Within r2SCAN+U, Cr₂Li₂O₆Sn (space group Cmce, no. 64) is found to have a minimum Cr–O interatomic distance of 1.98 angstrom, a minimum Li–O interatomic distance of 2.00 angstrom and a minimum Sn–O interatomic distance of 2.03 angstrom.
Within r2SCAN+rVV10, As₃LiSn₂ (space group Cc, no. 9) is found to have a ΔH_f of -0.26 eV atom⁻¹.
Within r²SCAN, NdB3O6 (space group C2/c) is found to have a stiffness coefficient c11 of 197 GPa, a stiffness coefficient c12 of 81.4 GPa, a stiffness coefficient c13 of 113 GPa, a stiffness coefficient c22 of 254 GPa, a stiffness coefficient c23 of 120 GPa and a stiffness coefficient c33 of 226 GPa.
Within r2SCAN+U, Br₆CdKNp (space group P3̄1c, no. 163) is found to have an energy above the hull (EAH) of 34 meV per atom and a D_calc of 4.33 g/cm^3.
AgAsNi₂O₆ (space group R3, no. 146) was studied in r2SCAN+U, where its volume per atom equals 10.3 Å^3/atom.
Within r2SCAN+rVV10, C14H8Cl5O3PS (space group P-1) is found to have a calculated smallest direct band-gap energy E_g,dir of 3.69 eV.
HoCuSi (space group P63/mmc) was studied in r²SCAN, where its Ho 5d PDOS per atom integrated over occupied states equals 2.2, its centroid of the occupied Ho 5d PDOS (E_F = 0) equals -2.87 eV, its Cu 3d PDOS per atom integrated over occupied states equals 9.7, its centroid of the occupied Cu 3d PDOS (E_F = 0) equals -3.68 eV, its Si 3p PDOS per atom integrated over occupied states equals 3.4 and its centroid of the occupied Si 3p PDOS (E_F = 0) equals -2.73 eV.
Ra2ScPuO6 (space group Fm-3m) was studied in r²SCAN, where its energy separation to the next valence band of the same spin equals 0.01 eV.
BaZnGa2Ge (space group Imm2) was studied in r²SCAN, where its ΔH_f equals -0.46 eV atom⁻¹.
Ca₃NPd (space group Pm3̄m, no. 221) was studied in r²SCAN, where its DOS at the Fermi level equals 0.47 per eV per atom.
Rb4MgCdSn2 (space group C2/m) was studied in r²SCAN, where its unsigned quadrupole coupling constant (QCC) of Mg equals 19.7 MHz, its highest NQR transition frequency for Mg equals 5.88 MHz, its main component V_zz of the EFG tensor at Cd equals -24.1 ×10²¹ V/m², its η of the EFG at Cd equals 0.16, its main component V_zz of the EFG tensor at Sn equals 5.16 ×10²¹ V/m² and its η of the EFG at Sn equals 0.12.
K₂ZnCr₄O₁₄·2H₂O (space group P1̄, no. 2) was studied in r²SCAN, where its main component V_zz of the EFG tensor at K equals 1.20 ×10²¹ V/m², its η of the EFG at K equals 0.42, its unsigned quadrupole coupling constant (QCC) of K equals 1.75 MHz, its highest NQR transition frequency for K equals 0.900 MHz, its main component V_zz of the EFG tensor at Zn equals -1.94 ×10²¹ V/m² and its η of the EFG at Zn equals 0.25.